Computed values

double perovskite Ba2CaIrO6 by r²SCAN -> O2 release energy 4.06 eV per molecule, weight fraction released as O2 in the first step 4.4 %
monoclinic barium iridium oxide (Ba3IrO6) (C2/m, monoclinic) by r²SCAN -> O2 release energy 3.30 eV per molecule, weight fraction released as O2 in the first step 2.3 %
rhombohedral SnP2O7 (R-3, rhombohedral) by r²SCAN (remark: the crystal is unstable) -> O2 release energy 6.28 eV per molecule
Co2As2O7 (P3) by r2SCAN+U (remark: the crystal is unstable) -> O2 release energy -0.85 eV per molecule
Li3BiO4 (P42/mnm) by r²SCAN -> O2 release energy 1.76 eV per molecule, weight fraction released as O2 in the first step 5.4 %
orthorhombic NiTeO3 (Pnma, orthorhombic) by r2SCAN+U (remark: the crystal is unstable) -> O2 release energy 3.44 eV per molecule
triclinic SnPO3Cl3 (P-1, triclinic) by r²SCAN (remark: the crystal is unstable) -> O2 release energy 5.24 eV per molecule
triclinic CaBi(PO4)Cl2 (P-1, triclinic) by r2SCAN+rVV10 (remark: the crystal is unstable) -> O2 release energy 4.39 eV per molecule
rhombohedral Ni3(PO4)2 (R-3m, rhombohedral) by r2SCAN+U (remark: the crystal is unstable) -> O2 release energy 4.34 eV per molecule
triclinic radium bismuth oxide (Ra4Bi2O9) (P-1, triclinic) by r²SCAN -> O2 release energy 1.80 eV per molecule, weight fraction released as O2 in the first step 1.1 %
9R-BaRuO3 by r²SCAN -> O2 release energy 4.07 eV per molecule, weight fraction released as O2 in the first step 2.8 %
monoclinic SrAcFeTaO6 (Pc, monoclinic) by r2SCAN+U -> O2 release energy 6.71 eV per molecule, weight fraction released as O2 in the first step 2.5 %